Calculated properties

When SiH2F2 [P41212] is calculated with r2SCAN+D4, the magnetization M is 0.00 μ_B/atom.
We ran PBE on Zr2Ni2InSb [P-4m2] and found that its V/N is 19.4 Å³/atom.
We ran r2SCAN on α-NaVO3 [C2/c] and found that its E_f is -2.50 eV per atom. Measurements on NaVO3 (C2/c) find a formation enthalpy of -1191.6 kJ/mol (monoclinic, 298 K).
We ran r2SCAN on CuSeO4 (cupric selenate) [No. 85] and found that its calculated Eg (direct) is 1.84 eV.
We ran HSE06 on I3MgNa [No. 12] and found that its calculated band gap Eg is 4.25 eV.
We ran PBEsol on Na8Fe3S8 [C2] (remark: the magnetic order is undecided) and found that its magnetization M is 0.00 μ_B/atom.
We ran PBEsol on CoIn7Ni14 [No. 12] and found that its V/N is 13.6 Å³/atom.
When Cl6CuK2Pb [No. 14] is calculated with r2SCAN+rVV10, the E_f is -1.57 eV per atom.